{"formula": "BaAl4", "case": "(100) film, about 9 Å thick, with Zn for the outermost Al", "xc": "DFT-PBE", "density of states within about 0.2 eV of the Fermi energy [states/eV per atom]": 0.564}
{"formula": "D03 Fe3Al", "xc": "DFT-PBE", "density of states within about 0.2 eV of the Fermi energy [states/eV per atom]": 0.902, "avg. Fermi velocity v_F [10⁵ m/s]": 2.546, "spin polarisation of the electronic states near the Fermi level [%]": -48.11, "highest spin magnetic moment among all atomic sites [μB]": 2.393, "lab value": "ordered moment = 2.14 μB (D03, for Fe, the other Fe site, not Fe1)"}
{"formula": "YInN2(110) surface", "sg": "No. 123", "case": "4.8 Å thick layer", "xc": "DFT-PBEsol", "remark": "doubtful", "density of states within about 0.2 eV of the Fermi energy [states/eV per atom]": 0.108}
{"formula": "CuNiTe2(10-10) surface", "sg": "No. 164", "case": "7.2 Å thick layer", "xc": "DFT-PBE", "density of states within about 0.2 eV of the Fermi energy [states/eV per atom]": 0.912}